When the point defect As<sub>O</sub> in monoclinic zirconia (O site type: 3 × Zr at mean 2.09 Å, spin polarization 1 μB at q = +6 and 0 μB at q = +5, metastable minimum used for q = +5) is calculated with DFT-HSE06 (remark: it has rearranged away from the named sites; one charge is never the lowest (negative U); an unsure charge correction; such energies were too low in their lab check), the E<sub>em</sub>^vert (e⁻ capture, initial q = +6) is 2.67 eV.

We ran DD-r²SCAN on the point defect N<sub>O</sub> in HZO (HfZrO<sub>4</sub>) (space group Pc) (O site, 2 Hf + 2 Zr neighbours at a mean 2.19 Å, net moment 1 μB at charge +6 and 0 μB at charge +5) (remark: it has rearranged away from the named sites; one charge is never the lowest (negative U); an unsure charge correction; a lower structure may be missing; such values missed their lab check) and found that its E<sub>em</sub>^vert (e⁻ capture, initial q = +6) is 4.49 eV.

When a vanadium dopant on an yttrium site in cubic yttrium oxide (6-fold O-coordinated Y site, mean distance 2.28 Å, total magnetic moment 0 μB for q = +2 and 1 μB for q = +1) is calculated with HISS (remark: the host also self-traps holes; such values missed their lab check), the E<sub>em</sub>^vert (h⁺ capture, initial q = +1) is 0.60 eV and the Franck-Condon photoionization energy for hole release from charge +2 is 3.57 eV.

When the point defect W<sub>i</sub> in monoclinic hafnium oxide (space group P2<sub>1</sub>/c) (total magnetization (μB): 0 for q = +2, 1 for q = +1) is calculated with DFT-HSE06 (remark: the host also self-traps holes; such energies were too low in their lab check), the E<sub>em</sub>^vert (h⁺ capture, initial q = +1) is 2.62 eV and the Franck-Condon photoionization energy for hole release from charge +2 is 5.30 eV.

When Sr on Ga's site in beta-Ga2O3 (space group C2/m) (on the Ga site with 6 O neighbours at a mean 2.00 Å, net spin 1 μB at charge 0 and 0 μB at charge -1) is calculated with DFT-r2SCAN (remark: the same atoms are lower as another defect; such energies were too low in their lab check), the E<sub>em</sub>^vert (e⁻ capture, initial q = 0) is 1.72 eV.

We ran HISS on the (Si<sub>C</sub>–H<sub>i</sub>) defect complex in 4H-silicon carbide (cubic-like C lattice site (k), N↑ − N↓ = 0 at charge +1 and 1 at charge 0 (moments in μB), local-minimum but not lowest-energy structure at charge 0) (remark: one charge is never the lowest (negative U); such values missed their lab check) and found that its E<sub>em</sub>^vert (e⁻ capture, initial q = +1) is 0.31 eV, its E<sub>abs</sub> for electron photoemission to the conduction band from q = 0 (vertical) is 1.95 eV, its E<sub>em</sub>^vert (h⁺ capture, initial q = 0) is 1.73 eV and its Franck-Condon photoionization energy for hole release from charge +1 is 3.37 eV.

We ran DFT-r2SCAN on the point defect Cu<sub>Ti</sub> in anatase titanium dioxide (total magnetization (μB): 2 for q = -1, 1 for q = -2) (remark: such energies were too low in their lab check) and found that its E<sub>em</sub>^vert (e⁻ capture, initial q = -1) is 0.33 eV and its E<sub>abs</sub> for electron photoemission to the conduction band from q = -2 (vertical) is 2.04 eV.

We ran DFT-r2SCAN on C on O's site in hexagonal La2O3 (space group P-3m1) (net spin 1 μB at charge -1 and 0 μB at charge -2) (remark: the host also self-traps holes; such energies were too low in their lab check) and found that its E<sub>em</sub>^vert (h⁺ capture, initial q = -2) is 2.27 eV and its Franck-Condon photoionization energy for hole release from charge -1 is 3.62 eV.

When the (As<sub>Si</sub>–Pt<sub>Si</sub>) defect complex in c-silicon (total magnetization (μB): 0 for q = +1, 1 for q = 0) is calculated with DFT-r2SCAN (remark: such energies were too low in their lab check), the E<sub>em</sub>^vert (e⁻ capture, initial q = +1) is 0.29 eV, the E<sub>abs</sub> for electron photoemission to the conduction band from q = 0 (vertical) is 0.47 eV, the E<sub>em</sub>^vert (h⁺ capture, initial q = 0) is 0.30 eV and the Franck-Condon photoionization energy for hole release from charge +1 is 0.48 eV.

When the (Be<sub>Ga</sub>–V<sub>Ga</sub>) defect complex in wurtzite gallium nitride (total magnetization (μB): 2 for q = -2, 1 for q = -3) is calculated with HISS (remark: the pair isn't bound at some charges; such values missed their lab check), the E<sub>em</sub>^vert (e⁻ capture, initial q = -2) is 0.72 eV, the E<sub>abs</sub> for electron photoemission to the conduction band from q = -3 (vertical) is 2.16 eV, the E<sub>em</sub>^vert (h⁺ capture, initial q = -3) is 1.90 eV and the Franck-Condon photoionization energy for hole release from charge -2 is 3.33 eV.

We ran HISS on the point defect Si<sub>Hf</sub> in zircon-type hafnium silicate (total magnetization (μB): 1 for q = -1, 0 for q = -2) (remark: such values missed their lab check) and found that its E<sub>em</sub>^vert (e⁻ capture, initial q = -1) is 0.32 eV, its E<sub>abs</sub> for electron photoemission to the conduction band from q = -2 (vertical) is 3.67 eV, its E<sub>em</sub>^vert (h⁺ capture, initial q = -2) is 4.54 eV and its Franck-Condon photoionization energy for hole release from charge -1 is 7.89 eV.

We ran DFT-HSE06 on B on N's site in BN (space group F-43m) (net spin 0 μB at charge +2 and 1 μB at charge +1) (remark: the spin is unsure; such energies were too low in their lab check) and found that its E<sub>em</sub>^vert (e⁻ capture, initial q = +2) is 4.50 eV and its Franck-Condon photoionization energy for hole release from charge +2 is 1.29 eV.